DFT results

* As4 Br1 Cl1 I2 Se4, isolated sheet, +0.75% uniaxial strain along the shortest lattice vector: TPSS directionally averaged hole effective mass (harmonic mean) 1.016 mₑ
* Cd6 Se1 Te5 (space group No. 157), (0001) in-plane biaxial strain of +2.4%, no out-of-plane cell relaxation: PBE+D3 directionally averaged hole effective mass (harmonic mean) 0.125 mₑ
* Cd1 Mg2 S4 Zn1 (space group No. 8): r²SCAN directionally averaged hole effective mass (harmonic mean) 0.580 mₑ
* Li2 S4 Sn1 Sr1 (space group No. 121), at 1 GPa: optB88-vdW directionally averaged hole effective mass (harmonic mean) 0.825 mₑ
* Hf2 S6 Ti1 (space group No. 164), (0001) in-plane biaxial strain of +1.6%, no out-of-plane cell relaxation: PBE+D3(BJ) directionally averaged hole effective mass (harmonic mean) 0.640 mₑ, E$_{strain}$ 5.115 meV per atom, mean in-plane normal stress in the tension-positive convention 2.612 GPa
* ScCu2GaO4 (space group P-3m1), -3% biaxial strain in the (0001) plane: r²SCAN (remark: doubtful) directionally averaged hole effective mass (harmonic mean) 0.954 mₑ
* GeSi4C5 (space group I-4m2): PBEsol (remark: doubtful) directionally averaged hole effective mass (harmonic mean) 0.466 mₑ
* Cd4 S3 Se3 Zn2 (space group No. 156), sheared by +3% between the [11$\bar{2}$0] and [0001] axes: PBEsol directionally averaged hole effective mass (harmonic mean) 0.272 mₑ, E$_{strain}$ 1.132 meV per atom, shear stress τ 0.493 GPa
* Ga4Al4P7As (space group P3m1), +0.5% uniaxial strain along [0001]: PBE+D3(BJ) directionally averaged hole effective mass (harmonic mean) 0.289 mₑ
* Ag1 Hg1 S3 Sb1 (space group No. 9), in the AgHgAsS$_3$ lattice: PBEsol directionally averaged hole effective mass (harmonic mean) 0.485 mₑ
* Ge1 Hf1 O8 Pb1 Si1 (space group No. 3): PBEsol (remark: doubtful) directionally averaged hole effective mass (harmonic mean) 1.167 mₑ
* Cd1 O4 Sn3 (space group No. 8): rev-vdW-DF2 directionally averaged hole effective mass (harmonic mean) 1.521 mₑ
* O8 Sn1 Ti1 Zr2 (space group No. 121): r²SCAN (remark: doubtful) directionally averaged hole effective mass (harmonic mean) 1.997 mₑ
* I1 Mn2 P1 (space group No. 8), -3% axial strain along [100] at fixed cross-section: PBE (remark: doubtful) directionally averaged hole effective mass (harmonic mean) 0.471 mₑ
* HfSnS4 (space group P-3m1), +1.6% uniaxial strain along [11-20], other dimensions held: r²SCAN+D3(BJ) (remark: doubtful) directionally averaged hole effective mass (harmonic mean) 0.938 mₑ
* Al1 As2 Ga2 N1 (space group No. 119): r²SCAN directionally averaged hole effective mass (harmonic mean) 0.155 mₑ
* Mo1 S8 W3 (space group No. 44): GFN1-xTB (tight binding) directionally averaged hole effective mass (harmonic mean) 1.015 mₑ
* hexagonal gadolinium oxide (space group No. 164), under biaxial strain of -1% in the (0001) plane: r²SCAN directionally averaged hole effective mass (harmonic mean) 1.018 mₑ, max. atomic spin moment m$_s$ 6.751 μ_B, E$_{strain}$ 2.730 meV per atom, mean in-plane normal stress in the tension-positive convention -2.895 GPa
* Bi1 Sb1 Te3 (space group No. 5): PBE (remark: doubtful) directionally averaged hole effective mass (harmonic mean) 0.463 mₑ [measured: Bi1 Sb1 Te3 (R-3m): hole mass 0.14 m_e (single crystal, cyclotron mass, field normal to sample surface, p-type metallic sample, Shubnikov-de Haas oscillations)]
* KLaZr2O6 (space group P4/mmm): PBE (remark: doubtful) directionally averaged hole effective mass (harmonic mean) 1.601 mₑ
* K1 La1 O6 Ti2 (space group No. 123), under biaxial strain of -2% in the (001) plane: LDA (remark: doubtful) directionally averaged hole effective mass (harmonic mean) 1.172 mₑ
* Ba2 O6 Sn1 Ti1 (space group No. 123): PBE (remark: doubtful) directionally averaged hole effective mass (harmonic mean) 1.114 mₑ
* Al1 B2 In3 P6 (space group No. 8): PBE directionally averaged hole effective mass (harmonic mean) 0.224 mₑ
* Hf2 S6 Sn1 (space group No. 164): PBE+D3(BJ) directionally averaged hole effective mass (harmonic mean) 0.729 mₑ